monoclinic Cs3RbSn4Bi2Sb2 [Pm, No. 6], m/n superlattice, m = 2, n = 2
functional: LAK
computed band gap: 0.2 eV